Simulation summary

r2SCAN+rVV10 predicts that the band of the Si-O stretch of OH bonded to Si (mixed with the motion of the slab's own bonds; bend of OH bonded to Si; the lower in wavenumber of 2 such; 2 modes per cell) at the reacting site after the step O-Hf(C5H5)2Cl* + H2O → O-Hf(C5H5)2(OH)* + HCl (earlier: HfCp2Cl2 binds at O-H and loses Cl as HCl) on (101) surface of α-cristobalite SiO2 with 4.9 Q³ silanols/nm² (slab model with a cell area of 1.6 nm²) (remark: such values missed their lab check in r2SCAN+rVV10; the product may have lower forms) has a lowest harmonic frequency in the band of 902 cm⁻¹ and a highest harmonic frequency in the band of 930 cm⁻¹.